First-principles data

With HSE, we obtain for the (110) surface of rock-salt SrO (Fm-3m) (5.4 Å film) a theoretical band gap of 2.1 eV. In the lab, bulk SrO (Fm-3m) shows a band gap of 5.8 eV.
With GGA-PBEsol, we obtain for zinc-blende SiGe (110) (21.8 Å film, hydrogen-capped) a theoretical band gap of 0.7 eV. Experimentally, Si0.5Ge0.5 (alloy, amorphous) has an optical gap of 1.45 eV (film, hydrogenated a-Si,Ge:H, about 50 at.% Ge, glow discharge, Tauc plot).